## ZnSe [No. 225]
HSE06 results
density of states within about 0.4 eV of the Fermi level: 0.217 states/eV per atom
shear modulus (Hill average): 43.25 GPa
Young's modulus (Hill average): 109.8 GPa
elastic constant C11: 129.9 GPa
elastic constant C12: 53.88 GPa
elastic constant C44: 47.13 GPa
experimental value: ZnSe (F-43m): shear modulus = 29.1 GPa, Young's modulus = 67.2 GPa (polycrystal, 298 K, chemical vapour deposited)

## Cu3Co2Pt4 [No. 12]
EAM (force field) results
bulk modulus: 198 GPa

## stannite-type Cu2ZnGeTe4, Pd substitutional on Cu, doped with 25% palladium
LDA results
theoretical gap between filled and empty levels: 0.000 eV

## Cd4HgO5 [No. 12], N substitutional on O (next to 6 Cd), substituted fraction x = 1/15
PBEsol results
substitution energy: 4.33 eV